First-principles data

compound & symmetry & system & method & result \\
\hline
orthorhombic GeC$_{2}$O$_{6}$ & C222 & - & LDA & electron band mass 0.84 m_0 \\
trigonal MoTiS$_{2}$Te$_{2}$ & P3m1 & Sb-on-S substitution (next to 3 Mo), 1 in every 8 substituted & LDA & electronic density of states near the Fermi level (within about 0.4 eV) 0.545 states/eV per atom \\
tetragonal GaAgNiMn & P4mm & - & GGA-PBE & V/N 14.2 Å3/atom \\
tetragonal Co$_{9}$TaTi$_{2}$ & P4/mmm & - & SCAN & electronic density of states near the Fermi level (within about 0.4 eV) 0.881 states/eV per atom \\